RbCuO (I4/mmm) / rev-vdW-DF2 / ρ 4.18 g/cm³ / decomposition energy (negative if stable) -56 meV per atom
brizziite (NaSbO3) / DD-r2SCANH with spin-orbit coupling / calculated VBM–CBM gap 6.5 eV [measured: band gap 3.6 eV (ilmenite)]
BaCd3Ge2 (P6/mmm) / r²SCAN / hyperbolic bandwidth 0.00 eV / C*_ab 1 / lightness index L* 82 / a* 1 / CIELAB yellow-blue coordinate b* -1 / minimum ħω_p over polarizations 4.57 eV
In9Ta4F24 (P-1), no spin / r2SCAN+rVV10 / heat of formation -2.7 eV per atom